An O atom (neighbours In at 2.09 Å (which has 4 O), Zn at 2.13 Å (5 O), In at 2.14 Å (4 O), Zn at 2.15 Å (4 O); 3.6 Å from the defect) at an O vacancy (charge +1; the missing O was bonded to 1 In, 1 Ga and 1 Zn; nearest metals In at 1.8 Å, Zn at 2.1 Å, Ga at 2.8 Å, In at 3.0 Å and Ga at 3.3 Å) in reduced-density amorphous InGaZnO4 (ρ = 5.24 g cm⁻³) was studied in r²SCAN (remark: not checked against measurements; a learned potential made the glass; this form is never the stable one in HSE06), where its ¹⁷O isotropic hyperfine coupling constant equals -55.9 MHz, its smallest-magnitude principal component of the oxygen-17 hyperfine interaction equals -45.4 MHz, its ¹⁷O HFC tensor principal value of intermediate magnitude equals -45.8 MHz and its principal ¹⁷O HFCC (largest in magnitude) equals -76.4 MHz.